DFT results

At the WC level, Co3RhRu (Cm) shows a magnetic moment per atom of 0.81 μ_B/atom.

According to r2SCAN+rVV10, Tl substituting for Pb in Pb2Sn2S3Se (R-3m) (1 in 8) has a calculated gap between the highest occupied and lowest unoccupied levels of 0.000 eV.

According to HISS+SOC, the (101) surface of ScTe4 (P4/mcc) (9.7 Å film) has an E_vac − E_VBM of 5.54 eV.

At the PET-OMAD-S (machine-learned potential) level, In substituting for Si in Pt3Si (C2/m) (1 in 8) shows a substitution energy of 1.32 eV.

According to optB86b-vdW+U, a silver-on-lutetium substitution (Ag(Lu)) in zircon-type VLuO4 (1 in every 6 substituted) (remark: doubtful: the moment doesn't fit the electron count, so bands are partly filled on this k-mesh) has a net spin magnetisation per cell of 1.862 μB and a maximum site-projected spin moment of 0.516 μB.

According to vdW-DF2, a zinc-on-cadmium substitution (Zn(Cd)) in CdK4Cl6 (R-3c) (1 in every 4 substituted) (remark: doubtful: it includes the strain energy of another functional's geometry) has a substitution energy of 0.09 eV.

According to r2SCAN, an oxygen-on-nitrogen substitution (O(N)) (site 3 of 3) in HfTi2CN2 (P-3m1) (1 in every 16 substituted) has a substitution energy of -1.45 eV.

According to PBEsol, a (001)-oriented surface of BiPdAs (P2_13) (6.3 Å thick) has a specific surface energy of 0.61 J/m^2.

At the LDA level, InPS3 (Immm) (remark: doubtful: it includes the strain energy of another functional's geometry) shows a formation energy from the elements of -0.28 eV atom⁻¹.

According to HSE06, an antimony-on-selenium substitution (Sb(Se)) in Sn3TiS6Se2 (R-3m) (1 in every 4 substituted) has a calculated largest energy gap near the Fermi level of 0.497 eV and a calculated gap between the highest occupied and lowest unoccupied levels of 0.000 eV.

At the PET-MAD-S 1.6 (machine-learned potential) level, Pt7Ag4 (C2/m) shows a formation energy from the elements of -0.04 eV atom⁻¹.

According to PBEsol, a copper-on-cobalt substitution (Cu(Co)) in Co2BaP4 (I4/mmm) (1 in every 8 substituted) has a near-Fermi-level density of states (DOS, window half-width ≈ 0.4 eV) of 0.553 states/eV per atom.